Simulation summary

Task: estimate the r2SCAN meta-GGA result for CuTaS3 (Pnma).
Answer: average electron effective mass 1.40 m0